Calculated properties

* KScPb2O6 [Amm2]: PBEsol E_form -1.5 eV per atom
* Cd3S2Se [#8]: r2SCAN E_form -0.8 eV per atom
* Nb4CrN5 [#166]: LDA E_form -1.3 eV per atom
* TaWAl10 [#149]: LDA (remark: doubtful: it includes the strain energy of another functional's geometry) E_form -0.2 eV per atom
* Pt6PbSi2 [#189]: PET-OMAD-S (machine-learned potential) E_form -0.3 eV per atom
* BaLi2 [#191]: r2SCAN E_form 0.1 eV per atom
* Au2PbSnO4 [P-3m1]: PW91 (remark: doubtful: it includes the strain energy of another functional's geometry) E_form -0.7 eV per atom
* Sc3InAlN5 [#160]: revTPSS (remark: doubtful: it includes the strain energy of another functional's geometry) E_form -1.3 eV per atom